Computed values

When high-temperature hexagonal barium aluminum oxide (+2.4% biaxial strain in the (0001) plane) is calculated with r2SCAN (remark: doubtful), the hole eff. mass (directional harmonic avg.) is 2.655 mₑ. When Be8CoIrAl2 [P-4m2] (+0.5% uniaxial strain along [100]) is calculated with PBEsol, the hole eff. mass (directional harmonic avg.) is 0.314 mₑ, the E_strained − E_unstrained is 0.301 meV per atom and the σ (uniaxial, tension positive) is 1.946 GPa.